First-principles data

formula & system & functional & remark & lowest-energy charge state with the Fermi level at the InP valence band edge [e] & q (E_F at InP CBM) [e] \\
\hline
vacancy on the P site near the interface of HfO2 and In-terminated InP (001) & 4.9 Å into the InP from interface 2, the lower cation-terminated (001) face of InP against HfO2, at a site bonded to 4 In & r2SCAN meta-GGA & one site in one model; shallow levels aren't counted & 1 & -1 \\